First-principles data

clean (110) surface of Mo, reaction Me* → CH2* + H* (ligand's decomposition on a metal; following CH4 → Me* + H), A = 1.12 nm² per surface cell; rev-vdW-DF2//r2SCAN+rVV10; E$_{act}$ 0.65 eV; reverse activation energy 0.82 eV
α-cristobalite SiO$_2$(101) with 4.9 single Si-OH groups per nm², reaction O-SiH3* + H2O2 → O-SiH2(OOH)* + H2 (co-reactant's ligand exchange; following O-H* + SiH3(NiPr2) → O-SiH3* + HNiPr2; the grafted Si is bonded to one O of the surface), A = 1.63 nm² per surface cell; ωB97M-V//r2SCAN+rVV10 with a CCSD(T) cluster correction (remark: r2SCAN+rVV10 missed its lab check on barriers; a lower path may exist); surface reaction barrier from the adsorbed reactant, E$_{act}$ 1.53 eV; saddle-point energy relative to the separated reactants 0.88 eV; barrier for the back reaction of the adsorbed products 1.94 eV
Si(110) surface with each topmost Si atom bonded to one H atom, etch step (*Si)(*SiH)SiCl2 + HCl(g) → (*SiH)SiCl3 + *SiH (HCl breaking the Si-Si back bond; once the site has reacted with 1 HCl), simulation cell of 1.25 nm²; r2SCAN+rVV10 (remark: this method missed its lab check on barriers); E(TS) − E(adsorbed reactants) 1.62 eV; relative TS energy (separated reactants = 0) 1.37 eV; reverse activation energy 3.38 eV
Si$_{0.5}$Ge$_{0.5}$(100)-(2×1) surface, each dimer atom capped by one F, etch step (*Si)2(*SiF)GeF + F(g) → (*Si)2GeF2 + *SiF• (F• breaking the Ge-Si dimer bond, from the Ge side), starting geometry around one Ge atom: Ge-F bond of 1.74 Å, Ge-Si bonds of 2.40, 2.41 and 2.46 Å, in a cell of 1.22 nm²; HSE06-D3(BJ)//r2SCAN+rVV10 (remark: this method missed its lab check on barriers; a barrierless path may exist; its electronic state is in doubt; one random arrangement of the alloy; semilocal DFT tends to lower or remove radicals' barriers); E$_a$ from the initial state of the path 0.17 eV; transition-state energy vs. reactants at infinite separation -2.36 eV; reverse activation energy 0.62 eV
a-Si$_3$N$_4$ slab terminated by NH$_2$ (4.3 nm⁻²) and NH (4.3 nm⁻²), reaction N-H* + LaCp3 → N-La(C5H5)2* + CpH (LaCp3 = tris(cyclopentadienyl)lanthanum), A = 1.16 nm² per cell; ωB97M-V//r2SCAN+rVV10 (remark: r2SCAN+rVV10 missed its lab check on barriers; crowded by its periodic images; its edge-sharing tetrahedra may be unusually reactive; one patch of a glass that a learned potential made; the slab has a lower form); E$_{TS}$ − E$_{IS}$, with the adsorbed state as initial state (IS) 1.21 eV; E$_{TS}$ − E(separated reactants) -0.48 eV
4H-SiC(0001) with all other sites capped by H, reaction C2H5* → H* + C2H4(g) (β-hydride elimination; the group's β H atom goes to the Si atom that bore the alkyl) at two neighbouring top atoms (Si-C2H5 and Si-H), A = 0.98 nm² per surface cell; ωB97M-V//r2SCAN+rVV10 with a CCSD(T) cluster correction (remark: not checked against measurements); E$_{act}$ 4.00 eV; barrier for the back reaction of the adsorbed products 2.77 eV
amorphous HfO$_2$ film surface with an areal OH density of 6.7/nm², reaction O-[C5H13O2Si]* + Hf(OtBu)4 → O-Hf(OtBu)3* + [C5H13O2Si]OtBu* (Hf(OtBu)4 = tetrakis(tert-butoxo)hafnium) at a full inhibitor layer of trimethoxy(propyl)silane (bound by Si(nPr)(OMe)3 + H* → SiC5H13O2* + CH4O; 2.5 per nm²), A = 1.19 nm² per cell; rev-vdW-DF2//r2SCAN+rVV10 (remark: not checked against measurements; a higher saddle may lie on the way; an unconfirmed saddle; crowded by its periodic images; one patch of a glass that a learned potential made); E$_{TS}$ − E$_{IS}$, with the adsorbed state as initial state (IS) 3.39 eV
amorphous Al$_2$O$_3$ film surface with an areal OH density of 7.2/nm², reaction C5H10F3OSi* + H* → C5H11F3OSi at a full inhibitor layer of (dimethylamino)dimethyl(3,3,3-trifluoropropyl)silane (bound by SiMe2(C2H4CF3)(NMe2) + H* → SiC5H10F3* + C2H7N; 1.8 per nm²), A = 1.11 nm² per cell; rev-vdW-DF2//r2SCAN+rVV10 (remark: r2SCAN+rVV10 missed its lab check on layers' densities and losses; one patch of a glass that a learned potential made; the slab has a lower form); ΔE‡ 1.22 eV; reaction energy to the adsorbed products 1.20 eV; ΔE$_{rxn}$ to the separated products 2.45 eV; product desorption energy 1.25 eV
Ge(110) surface with each topmost Ge atom bonded to one H atom, etch step (*Ge)(*GeH)2GeH + H2O(g) → (*GeH)2GeH(OH) + *GeH (H2O breaking the Ge-Ge back bond), simulation cell of 1.36 nm²; HSE06-D3(BJ)//r2SCAN+rVV10 (remark: r2SCAN+rVV10 missed its lab check on barriers; a higher saddle may lie on the way; the saddle covers only a later part of the step); E(TS) − E(adsorbed reactants) 1.57 eV; relative TS energy (separated reactants = 0) 1.45 eV; effective activation energy E$_a$,eff (greatest rise from any state to any later state) 1.57 eV
amorphous TiO2 (4.1 OH/nm²) after the reaction Mo(CO)6 → Mo(CO)5* + CO, reaction Mo(CO)5* + H2 → Mo(CO)5(H2) (which leaves the surface), in-plane cell area 1.46 nm²; ωB97M-V//r2SCAN+rVV10 (remark: not checked against measurements; one patch of a glass that a learned potential made); E$_{TS}$ − E$_{IS}$, with the adsorbed state as initial state (IS) 0.72 eV; E$_{TS}$ − E(separated reactants) 0.64 eV; reaction energy from the separated reactants to the adsorbed products 0.04 eV; overall reaction energy, separated reactants to separated products 0.75 eV; product desorption energy 0.71 eV
clean TiN(100), reaction RuCp2 → C10H9Ru* + H* (by C-H scission, on the surface's metal atoms; RuCp2 = bis(cyclopentadienyl)ruthenium), A = 1.16 nm² per cell; RPBE//r2SCAN+rVV10 (remark: r2SCAN+rVV10 missed its lab check on barriers); E$_{TS}$ − E$_{IS}$, with the adsorbed state as initial state (IS) 1.83 eV; E$_{TS}$ − E(separated reactants) 2.16 eV